the reaction CHOH* → HCO* + H* on Si-terminated Mo5Si3(110)
functional: harmonic transition-state theory on r²SCAN+rVV10//rev-vdW-DF2
remark: the same calculation in rev-vdW-DF2 missed its lab check on barriers
lg(k_fwd/s⁻¹) at 200 °C: 5.8
lg(k_fwd/s⁻¹) at 300 °C: 7.1
lg(k_fwd/s⁻¹) at 400 °C: 8.0
common logarithm of the rate constant of the back reaction in s⁻¹ per site, at 300 °C and unit coverages: -0.5

CoSi2 (space group Fm-3m), random substitution of silicon by tin, 18% of Si sites, equivalent to 12.1 per 100 total lattice sites
functional: PBEsol
density ρ: 5.97 g/cm³
volume change relative to the perfect crystal with the same number of lattice sites (uncertainty at least 0.5 percentage points): 9.6 %

amorphous In-Ga-Zn oxide (In:Ga:Zn = 1:1:4), O atom (neighbours Ga at 1.93 Å (which has 5 O), Zn at 2.02 Å (5 O), Ga at 2.05 Å (5 O), In at 2.20 Å (5 O); 2.44 Å from the defect) at interstitial H (charge -1; as H on metal; nearest metals Zn at 1.8 Å, Ga at 1.8 Å, Zn at 2.2 Å, Zn at 2.5 Å and Zn at 2.7 Å)
functional: r2SCAN
remark: such values missed their lab check; a learned potential made the glass; usually not the lowest form at this charge
¹⁷O quadrupole coupling C_Q (eQV_zz/h): 2.91 MHz
η (EFG): 0.34

α-GaN, calcium–vacancy defect pair (Ca_Ga–V_N), charge +1, spin 1/2, about Cs symmetry, nucleus: Ga with 4 N at 1.92 to 1.99 Å, 5.31 Å from the atom with the most spin, mean of 2 alike
functional: DD-PBE0 on HSE06 geometries
remark: rough, as it's sensitive to the k-mesh; the isotropic part lacks core polarization
isotropic hyperfine parameter a(⁶⁹Ga): 22.7 MHz
axial hyperfine coupling constant b of ⁶⁹Ga (with A∥ = a + 2b): 1.57 MHz

amorphous ternary oxide containing indium and gallium in a mole ratio of 1 to 1, In atom (bonded to 6 O at 2.12 to 2.36 Å), defect-free, melt-quenched sample 6
functional: HSE06 on r²SCAN geometries
remark: such values missed their lab check, which had only other elements; a learned potential made the glass
quadrupole coupling constant C_Q of ¹¹⁵In: 248 MHz

amorphous InGaZnO4 of low density (4.75 g/cm³), O atom (bonded to 1 In, 1 Ga and 2 Zn; 2.54 Å from the defect) at an O vacancy (charge +2; the missing O was bonded to 1 In, 1 Ga and 2 Zn; nearest metals Zn at 1.9 Å, Ga at 2.2 Å, In at 2.6 Å, Zn at 2.7 Å and Zn at 3.0 Å)
functional: HSE06 on r²SCAN geometries
remark: such values missed their lab check; a learned potential made the glass; includes a lasting rearrangement of the glass; the sign means little, as η is near 1
¹⁷O quadrupole coupling C_Q (eQV_zz/h): -1.11 MHz

α-AlF3(01-12) with a single AlF3 ad-unit, ligand transfer F* + AlCl(CH3)2 → CH3* + AlFCl(CH3), which hands CH3 to the added Al atom (originally bonded to 5 F), 1.92 nm² slab cell
functional: HSE06-D3(BJ)//r²SCAN+rVV10
remark: r2SCAN+rVV10 missed its lab check on barriers; a higher saddle may lie on the way; a more strongly bound state lies off this path; the barrier may be largely the molecule's release from another site
effective activation energy E_a,eff (largest uphill climb from any state to a later one, desorption included): 2.02 eV

4H-CSi, substitutional vanadium impurity at the silicon site next to a carbon vacancy, C at the h site, Si at the k site, total moment 0 μB for q = -1 and 1 μB for q = -2, metastable geometry for q = -1
functional: HSE06
remark: may be a broken-symmetry spin state; a lower electronic state was found; from an extrapolated curve; such barriers missed their lab check, and real ones can be far lower
hole capture barrier E_b (classical, CCD, initial charge state q = -2): 2.27 eV

amorphous ternary oxide containing gallium and zinc in a mole ratio of 1 to 1, O atom (bonded to 1 Ga and 2 Zn; 3.85 Å from the defect) at an O vacancy holding two H (charge +2; as one H on metal and a hydroxyl; the missing O was bonded to 2 Ga and 1 Zn; nearest metals Zn at 1.7 Å, Ga at 1.8 Å, Ga at 3.0 Å, Ga at 3.1 Å and Ga at 3.6 Å)
functional: HSE06 on r²SCAN geometries
remark: such values missed their lab check; a learned potential made the glass; includes a lasting rearrangement of the glass
¹⁷O quadrupole coupling C_Q (eQV_zz/h): 4.97 MHz

Al2SiO5 (amorphous), reaction Al-O + NH3 → Al-NH2 + H-O of one molecule with one Al-O bond, attack on Al bonded to 4 O, cleaving one typical 1.8 Å bond to O that links 3 Al, at 123° and 127° to that bond
functional: PBE0-D3(BJ) on r²SCAN+rVV10 geometries
remark: a learned potential made the glass
calculated HOMO–LUMO gap at Γ of the initial molecule-free cell: 6.47 eV
calculated supercell band gap at Γ with the unreacted molecule nearby: 6.55 eV

a-In–Ga–Zn–O with cation ratio In:Ga:Zn = 3:2:1, O atom (bonded to 1 In and 2 Ga; 3.00 Å from the defect) at an O vacancy holding one H (charge +1; as H on metal; the missing O was bonded to 1 In, 1 Ga and 1 Zn; nearest metals Ga at 1.8 Å, In at 2.1 Å, Zn at 2.3 Å, Ga at 3.1 Å and In at 3.7 Å)
functional: r2SCAN
remark: not checked against measurements; a learned potential made the glass; without the cell's charged background, about 0.2 eV higher per unit of positive charge; with the core hole its sign may differ
ΔE_B(O 1s, initial state) with respect to the pristine-film O average: -0.08 eV
initial-state chemical shift of the O 1s XPS binding energy from the same atom's defect-free value: 0.27 eV

reaction Rh(EtCp)(cod)* → Rh(cyclo[CH2CH2CHCHCH2CHCHCH])(EtCp)* + H* on Rh(211) precovered with 1.1 (EtCp) per nm², 1.78 nm² cell, cod: 1,5-cyclooctadiene
functional: harmonic transition-state theory on optB88-vdW//rev-vdW-DF2
remark: the same calculation in rev-vdW-DF2 missed its lab check on clean surfaces' barriers; an adsorbate's ring lies on the surface, and has nearly left its metal; may be too fast, as any rise to the separated fragments isn't counted
lg(k_fwd/s⁻¹) at 200 °C: 3.3
lg(k_fwd/s⁻¹) at 300 °C: 4.9
lg(k_fwd/s⁻¹) at 400 °C: 6.1

AsB (space group F-43m), Au_B substitutional defect at a 30° Shockley partial with As core, Burgers vector 1/6⟨112⟩, line along ⟨110⟩, glide plane (111), core structure: glide set, with its core atoms paired along the line, one defect per 13.5 Å of line
functional: dielectric-dependent r²SCAN hybrid on r²SCAN geometries
remark: the same calculation in r2SCAN missed its lab check in Si
E_b to the dislocation (E_b > 0 attractive), E_F at midgap, q_core = 0, q_bulk = -1: 1.99 eV

MFM capacitor at V = 0 (film: Pca21 Hf0.5Zr0.5O2 (001), both electrodes: Ni (111)), film thickness 8 cation planes, chemically ordered alloy, face-centered cubic nickel strained in-plane to match the film, atomically sharp interfaces, single-domain state, P measured from cubic fluorite
functional: LDA on r²SCAN+rVV10 geometries
remark: the same calculation in r2SCAN+rVV10 missed its lab check; includes any change in the interface's bonding
change in electron Schottky barrier height on polarization reversal (P away from minus toward the electrode): -0.67 eV

initially clean Cu(111) surface with F at a coverage of 4.6 × 10¹⁴ cm⁻², recoil ejection of Cu from the surface, Cu given 5.57 eV along the outward surface normal, 9 Cu-Cu and 1 Cu-F bonds to the rest of the surface, Δz = 1.45 Å below the highest atom, 0.66 nm² cell, 0 K, single run
functional: r²SCAN molecular dynamics
remark: may be off, as the trajectory didn't conserve energy well
potential energy gain after 126.94 fs: 4.43 eV
potential energy gain after 162.9 fs: 4.71 eV

CoAl (space group Pm-3m), in shear on (123) along [11-1], other stresses relaxed
functional: r2SCAN
remark: run without spin, though a magnetic state lies lower at the highest stress
strain perpendicular to the slip plane at a shear strain of 1.4%: -0.1 %
strain perpendicular to the slip plane at a shear strain of 3.5%: -0.1 %
strain perpendicular to the slip plane at a shear strain of 7%: 0.0 %
strain perpendicular to the slip plane at a shear strain of 10.5%: 0.3 %
strain perpendicular to the slip plane at a shear strain of 14%: 0.8 %
strain perpendicular to the slip plane at a shear strain of 17.5%: 1.5 %

gaseous TeHF, name: fluorohydridotellurium
functional: G0W0@ωB97X-D3(BJ)//ωB97X-D3(BJ)
binding energy of occupied level 1 counted down from the HOMO, degenerate levels counted once: 9.0 eV

zinc-blende BP (space group F-43m), W on B's site, neutral, 1 unpaired electron, 1e20 defects/cm³
functional: r²SCAN + T-matrix and Boltzmann transport
remark: this method missed its lab check; leaves out scattering by the defect's spin or reorientation; rough, as its electronic state depends on the k-points; the force constants are rough; sensitive to a small gap between the defect's levels
reduction in lattice thermal conductivity at 300 K: 78 %
increase in thermal resistivity at 300 K: 7.5 m K/kW

intermediate in the aqueous cleavage of the Ge-Ge bond of Ge(OH)2-Ge on an edge of a ten-atom cage cut from germanium and capped with H, as on a (100) face (a cluster model of germanium) by water, 3 further explicit waters, in pure water, direct path with no adduct; at this point: with the bond broken and a new group on the center
functional: B3LYP-D4/C-PCM
length of the Ge–Ge bond to the leaving group: 4.299 Å

amorphous Ga-Zn oxide (Ga:Zn = 5:1), O atom (bonded to 2 Ga and 1 Zn at 1.85 to 1.97 Å), defect-free, quenched sample 5
functional: r2SCAN
remark: such values missed their lab check; a learned potential made the glass
¹⁷O quadrupole coupling C_Q (eQV_zz/h): 5.09 MHz
η (EFG): 0.60

otherwise unpassivated AlSb(110) surface, reaction C2H5* → H* + C2H4(g) (β-hydride elimination; the group's β H atom goes to a surface Sb atom that is bonded to its site) at two bonded surface atoms (Al-C2H5 and bare Sb), in-plane supercell area 1.61 nm²
functional: transition-state theory on RPBE//r²SCAN+rVV10
remark: not checked against measurements
log10 of the rate constant in s⁻¹ at 400 °C: -0.1
log10 of the rate constant in s⁻¹ at 550 °C: 2.3
log10 of the rate constant in s⁻¹ at 700 °C: 3.9

monoclinic HfO2, calcium–lithium defect pair (Ca_Hf–Li_i), charge 0, spin 1/2, about C1 symmetry, nucleus: Ca with 7 O at 2.21 to 2.41 Å and 1 Li at 2.34 Å, part of the defect, 2.36 Å from the atom with the most spin
functional: PBEsol on HSE06 geometries
remark: this charge is never the stable one
eQV_zz/h for ⁴³Ca: -2.02 MHz
integrated spin magnetization in the atom's Voronoi volume: 0.008 electrons

6-atom Mg cluster on the clean buckled-dimer Ge(100)-p(2×2) surface, unreacted on the surface
functional: PBEsol
remark: the same calculation in r2SCAN+rVV10 missed its lab check; an atom lies within the surface; may include a change of the surface itself; a larger cell may hold a lower, longer shape; rests on an intact structure that is metastable against reacting with the surface; the flat form isn't level
ΔE(upright or heaped − flat-lying): 0.64 eV

amorphous Ga-Zn oxide (Ga:Zn = 1:5), Zn atom (bonded to 4 O; 3.86 Å from the defect) at interstitial H (charge -1; as H on metal; nearest metals Zn at 1.6 Å, Ga at 1.7 Å, Ga at 3.1 Å, Zn at 3.2 Å and Zn at 3.4 Å)
functional: r2SCAN
remark: such values missed their lab check; a learned potential made the glass; usually not the lowest form at this charge
⁶⁷Zn NMR quadrupolar coupling parameter C_Q: -27.9 MHz
η (EFG): 0.54